Simulation summary

HfSe2 (hafnium diselenide), two-dimensional structure by DFT (PBE) → E_vac − E_VBM 5.57 eV
TiAgS2 in R3m by SevenNet-l3i5 (machine-learned potential) (remark: without LO-TO splitting) → maximum zone-center phonon frequency (no LO-TO splitting) 333 1/cm
CuPt-ordered GaAlAs2 in R3m, at 2 GPa by GFN1-xTB (tight binding) → lowest Γ-point phonon frequency excluding acoustic modes (imaginary reported as negative) 38.63 1/cm
NbLiS3 in R3c, biaxially strained by -4.5% in the (0001) plane by optB86b-vdW → calculated E_g (direct) 0.943 eV